Computed values

With HSE06, we obtain for a Sn dopant on an In site in Gd$_{3}$InO$_{6}$ [Cmc2$_{1}$, no. 36] (sublattice concentration 1/4) (remark: doubtful: the cell isn't fully relaxed) a calculated largest energy gap near the Fermi level of 2.349 eV, a calculated gap between the highest occupied and lowest unoccupied levels of 0.893 eV, a total spin moment m$_{s}$ of the cell of 85 μB and a maximum atom-resolved spin moment of 6.948 μB. With r2SCAN+D3(BJ)-ATM, we obtain for the (10$\bar{1}$1) AlB2-type VB$_{2}$ surface [P6/mmm, no. 191] (15.6 Å slab) a surface energy σ of 2.46 J/m².